First-principles data

compound & system & functional & remark & quadrupole coupling C_Q of ¹¹⁵In [MHz] \\
\hline
a-InGaZnO$_{4}$ obtained at a quenching rate of 270 K ps⁻¹ & In atom (bonded to 5 O; 3.52 Å from the defect) at an O vacancy holding one H (charge -1; as H on metal; the missing O was bonded to 2 In and 2 Zn; nearest metals Zn at 1.9 Å, In at 2.0 Å, In at 2.5 Å, Zn at 2.8 Å and In at 3.5 Å) & HSE06 on r2SCAN geometries & such values missed their lab check, which had only other elements; a learned potential made the glass; metals trap two of the electrons, and in HSE06 such forms are almost never as stable as charge +1; includes a lasting rearrangement of the glass & 207 \\